Calculated properties

HSE06 predicts that Ta₃ZrW₂ (P4/mmm, tetragonal) (+2% axial strain in the [001] direction) has a lowest q = 0 optical phonon frequency ν_opt (minus sign if imaginary) of 46.54 cm⁻¹.
LDA predicts that MgHgO2 (R-3m) (remark: doubtful: it includes the strain energy of another functional's geometry) has an enthalpy of formation of -1.8 eV/atom.
HSE06 predicts that W₄Ru₃ (R3m, rhombohedral) has a theoretical band gap of 0.0 eV.
LDA+U predicts that BeZn₂Te₃ (P3m1, trigonal) (at a pressure of 0.5 GPa) (remark: without LO-TO splitting) has a highest Γ-point phonon frequency of 481 cm⁻¹.